Computed values

* wolframite-type magnesium molybdate, Ru(Mg), 1 in every 4 substituted: r2SCAN substitution energy E_sub 5.27 eV
* ZnN6 (P1), Al(Zn), 1 in every 4 substituted: BLYP+D3 (remark: doubtful: it includes the strain energy of another functional's geometry) substitution energy E_sub -1.15 eV